According to PBEsol ΔSCF on r2SCAN+rVV10 geometries, a surface Cu atom (bonded to O; 1.2 Å below the adsorbate-free surface's top heavy atom) beside reacted AlMe2(OiPr) (split into C4H10AlO (on Cu and O) and CH3 (on O)) on clean Cu2O(111) surface (coverage 0.81 per nm²) (remark: its lab check passed, but had no case like this; another termination may be more stable; the surface is metastable, as it has a lower form; includes a rearrangement of the slab; other products may be lower; less sure for a transition metal in a compound) has a core-level Cu 2p3/2 binding-energy shift (relative to the substrate's own line) of 0.04 eV.